First-principles data

Task: estimate the MACE-MPA-0 (machine-learned potential) result for Fe2SrP4O14 [No. 2] (-1.5% biaxial strain in the (001) plane) (remark: not the ground state).
Answer: strain energy Es 2.564 meV per atom and mean in-plane stress (negative in compression) -2.105 GPa

Q: What does PBE give for ZnGeN2 (zinc germanium nitride) [No. 160] (-0.8% biaxial strain in the (0001) plane)?
A: The strain energy Es is 1.606 meV per atom and the mean in-plane stress (negative in compression) is -2.688 GPa.

Task: estimate the SevenNet-0 (machine-learned potential) result for Ni2CoFe3 [No. 123] (+2% biaxial strain in the (001) plane, other dimensions held).
Answer: strain energy Es 8.874 meV per atom and mean in-plane stress (negative in compression) 6.085 GPa

Task: estimate the r2SCAN result for Al4PAs3 [P-43m] (-1% uniaxial strain along [001]).
Answer: strain energy Es 0.577 meV per atom and uniaxial stress (+ tensile, − compressive) -0.816 GPa